{"compound": "orthorhombic BaLaAuSeS₂", "space_group": "Cmcm, No. 63", "system": "Au-197 Mossbauer data", "method": "r2SCAN+rVV10", "quadrupolar splitting for Au [mm/s]": -1.56, "electric field gradient (EFG) V_zz at gold nuclei [×10²¹ V/m²]": -13.0, "Au-site field-gradient asymmetry parameter": 0.91}
{"compound": "MoNiPt6", "space_group": "C2/m", "method": "r2SCAN + spin-orbit coupling", "magnetic anisotropy energy density [MJ/m³]": 1.04, "magneto-crystalline anisotropy energy E_MCA [meV per magnetic atom]": 0.77}
{"compound": "CaRh3O4", "space_group": "Pm-3n", "method": "r2SCAN meta-GGA", "magnon stiffness constant D [meV Å²]": 293, "exchange stiffness [pJ/m]": 1.4}
{"compound": "Mg4Au2Sn", "space_group": "R-3m", "system": "197Au Mössbauer spectrum", "method": "r2SCAN meta-GGA", "quadrupolar splitting for Au [mm/s]": 0.58, "electric field gradient (EFG) V_zz at gold nuclei [×10²¹ V/m²]": 5.48, "Au-site field-gradient asymmetry parameter": 0.00}
{"compound": "sillenite Bi₁₂TiO₂₀", "system": "antisite Ti on the Bi sublattice, defect formation energy minimized over growth conditions", "method": "r2SCAN with HSE06 band edges", "remark": "further charges may be stable", "formation energy with the Fermi level at midgap [eV]": 0.86}
{"compound": "NiAl(110) on Si3N4(10−10) (α-silicon nitride structure)", "method": "r2SCAN+rVV10", "remark": "this method failed its lab check", "interfacial cleavage energy [J m-2]": 1.79, "interfacial work of adhesion (bounded above by 2γ of the metal) [J m-2]": 1.79, "Young's contact angle [°]": 93}
{"compound": "10H-SiC", "space_group": "P3m1", "method": "r2SCAN meta-GGA", "remark": "signs depend on the cell's orientation", "electrooptic constant r51 [pm/V]": 0.29, "electrooptic constant r13 [pm/V]": 0.29, "electrooptic constant r33 [pm/V]": -0.20}
{"compound": "ZrSi2 on AlGaAs2(001)", "method": "r2SCAN meta-GGA", "interfacial energy γ [J m-2]": 0.08}